Within HSE06 hybrid DFT, Co2Pt3Ni4(100) surface (C2/m) (10.4-Å-thick slab) is found to have a N(E) within ~0.2 eV of EF of 0.273 states/eV per atom, a spin polarisation in the vicinity of the Fermi level of -28.37 % and a largest single-site spin moment (m_max) of 2.494 μ_B. A (110) film of NiAlP (about 12 Å thick (on the ordered crystal's own axes), with Ga for the outermost Al) was studied in PBEsol+DMFT, where its largest lasting magnetic moment of any d shell in the paramagnetic regime equals 0.095 μ_B, its largest equal-time local magnetic moment of any d shell equals 0.979 μ_B and its quasi-particle mass in units of the bare band mass equals 1.148. Within r2SCAN meta-GGA, neutral V_Pd (site 2 of 5) in MgZr3Pd12 (P4/mmm) (simulation box of 32 atoms) is found to have a N(E) within ~0.4 eV of EF of 0.332 states/eV per atom. Neutral V_Tl in NiTl2PbO6 (C2) (pure-element reservoirs, 30-atom supercell) was studied in r2SCAN+rVV10 (remark: doubtful: it includes the strain energy of another functional's geometry), where its defect formation enthalpy ΔHf equals 3.97 eV.